{"compound": "gaseous SeCl4", "system": "name: selenium tetrachloride", "method": "ωB97X-D3(BJ)", "zero-point energy correction [eV]": 0.147, "lowest vibrational frequency in the harmonic approximation [cm^-1]": 101, "highest harmonic vibrational frequency [cm^-1]": 447}
{"compound": "cubic diamond (C)", "system": "interstitial C next to a substitutional As atom (C_i–As_C), charge 0, Cs symmetry, local vibrational mode: the 4th highest of 4 found about its light atoms", "method": "r2SCAN", "remark": "the defect's name may not fit its relaxed structure; the defect has a further local mode, which wasn't calculated", "fraction of the mode's kinetic energy on a nearby C atom (largest contribution among 4 such atoms)": 0.22, "mode kinetic energy fraction on the 2nd-largest contributor of 4 nearby C atoms": 0.22, "mode kinetic energy fraction on the defect C": 0.17, "fraction of the mode's kinetic energy on one C atom 1.44 Å from the defect C atom": 0.16, "fraction of the mode's kinetic energy on one C atom 1.45 Å from the defect C atom": 0.05, "fraction of the mode's kinetic energy on a nearby C atom (3rd largest contribution among 4 such atoms)": 0.05}